Computed values

single Co adatom on Cu(100) with Au in a quarter of its top layer by transition-state theory on RPBE with r²SCAN+rVV10's prefactor (remark: not checked against measurements; the added element's arrangement is assumed) -> rate per path of hopping in the easiest direction (25 °C) 270 s⁻¹, rate per path of hopping in the easiest direction (100 °C) 30000 s⁻¹, rate per path of hopping in the easiest direction (250 °C) 6.2e+06 s⁻¹, rate per path of hopping in the easiest direction (400 °C) 1.2e+08 s⁻¹